Computed values

With r2SCAN+rVV10, we obtain for ReCl4 [P2/c] a highest magnetic moment on any atom of 1.60 μ_B, a magnetic polarization J of 0.00 T and an energy of the lowest non-ferromagnetic order relative to the ferromagnetic state of -18 meV per magnetic atom.
Calculations on CuMo2O7 [P-1] with DFT-r2SCAN yield a highest magnetic moment on any atom of 0.67 μ_B, a magnetic polarization J of 0.00 T and an energy of the lowest non-ferromagnetic order relative to the ferromagnetic state of -1 meV per magnetic atom.
Calculations on Mg2FeCoSi2 [Pmc21] with DFT-r2SCAN (remark: the magnetic order is undecided) yield a highest magnetic moment on any atom of 2.16 μ_B, a magnetic polarization J of 0.25 T, a Fermi-level spin polarization magnitude of 13 % and an energy of the lowest non-ferromagnetic order relative to the ferromagnetic state of 3 meV per magnetic atom.
With r2SCAN+U, we obtain for NaMo2O4 [P-1, #2] a highest magnetic moment on any atom of 1.74 μ_B and a magnetic polarization J of 0.00 T.
Calculations on Mn2CrO6 [C2/m, #12] with DFT-r2SCAN yield a highest magnetic moment on any atom of 2.48 μ_B, a magnetic polarization J of 0.00 T and an energy of the lowest non-ferromagnetic order relative to the ferromagnetic state of -19 meV per magnetic atom.
Calculations on AlRhO2 [R-3m, #166] with DFT-r2SCAN yield a highest magnetic moment on any atom of 0.29 μ_B, a magnetic polarization J of 0.11 T, a Fermi-level spin polarization magnitude of 62 % and an energy of the lowest non-ferromagnetic order relative to the ferromagnetic state of 0.0 meV per magnetic atom.
Calculations on Mn8PdAu [P4/mmm, #123] with DFT-r2SCAN yield a highest magnetic moment on any atom of 3.96 μ_B, a magnetic polarization J of 0.00 T, a Fermi-level spin polarization magnitude of 0.0 % and an energy of the lowest non-ferromagnetic order relative to the ferromagnetic state of -235 meV per magnetic atom.
With r2SCAN+U, we obtain for LiPdCrF6 [P-31c] a highest magnetic moment on any atom of 2.37 μ_B, a magnetic polarization J of 0.11 T and an energy of the lowest non-ferromagnetic order relative to the ferromagnetic state of -44 meV per magnetic atom.
With r2SCAN+rVV10, we obtain for CuPuO2(OH)4·2H2O [P1, #1] a highest magnetic moment on any atom of 1.76 μ_B, a magnetic polarization J of 0.00 T and an energy of the lowest non-ferromagnetic order relative to the ferromagnetic state of -2 meV per magnetic atom.
With DFT-r2SCAN, we obtain for ZrCrGe [Pnma, #62] a highest magnetic moment on any atom of 2.97 μ_B, a magnetic polarization J of 0.00 T, a Fermi-level spin polarization magnitude of 0.0 % and an energy of the lowest non-ferromagnetic order relative to the ferromagnetic state of -210 meV per magnetic atom.
With r2SCAN+rVV10, we obtain for GdHBr [R-3m, #166] a highest magnetic moment on any atom of 6.90 μ_B, a magnetic polarization J of 0.00 T, a Fermi-level spin polarization magnitude of 0.0 % and an energy of the lowest non-ferromagnetic order relative to the ferromagnetic state of -30 meV per magnetic atom.
Calculations on BaUO3Br [I4mm, #107] with r2SCAN+rVV10 (remark: the magnetic order is undecided) yield a highest magnetic moment on any atom of 0.79 μ_B, a magnetic polarization J of 0.09 T and an energy of the lowest non-ferromagnetic order relative to the ferromagnetic state of 0.0 meV per magnetic atom.
With r2SCAN+rVV10, we obtain for WOI3 [P4_2/mnm, #136] a highest magnetic moment on any atom of 0.37 μ_B, a magnetic polarization J of 0.00 T and an energy of the lowest non-ferromagnetic order relative to the ferromagnetic state of -11 meV per magnetic atom.
With r2SCAN+U, we obtain for VF2 [P-31m, #162] (remark: the magnetic order is undecided) a highest magnetic moment on any atom of 2.31 μ_B, a magnetic polarization J of 0.32 T and an energy of the lowest non-ferromagnetic order relative to the ferromagnetic state of -42 meV per magnetic atom.
With DFT-PBE, we obtain for LaMnGe3 [Pm-3m, #221] a highest magnetic moment on any atom of 2.02 μ_B, a magnetic polarization J of 0.26 T, a Fermi-level spin polarization magnitude of 25 % and an energy of the lowest non-ferromagnetic order relative to the ferromagnetic state of 41 meV per magnetic atom.
With DFT-PBE, we obtain for LaNi3O4 [Pm-3n, #223] a highest magnetic moment on any atom of 0.87 μ_B, a magnetic polarization J of 0.07 T, a Fermi-level spin polarization magnitude of 15 % and an energy of the lowest non-ferromagnetic order relative to the ferromagnetic state of 9 meV per magnetic atom.